NH2NH/Pt(111)
functional: rev-vdW-DF2
total net Bader charge summed over the adsorbate atoms: -0.03 e
ΔΦ (after minus before adsorption) at one adsorbate per 1.29 nm²: -1.02 eV
highest-frequency harmonic mode of the adsorbate: 3366 cm^-1